DFT results

In experiments on SeZn (phase not stated), the electron mass is 0.16 m_e (4.2 K, photoluminescence). When SeZn (P63mc) is calculated with PBE, the m_e* is 0.09 mₑ.
We ran PBEsol on GaAl3O6 (Cm) (+1.2% shear strain between [100] and [010]) and found that its m_e* is 0.36 mₑ.
We ran PBE+D4 on As2Br2Na3P (Fmm2) and found that its m_e* is 1.27 mₑ.
We ran r2SCAN on La2LuAl3O9 (Cmmm) and found that its m_e* is 0.53 mₑ.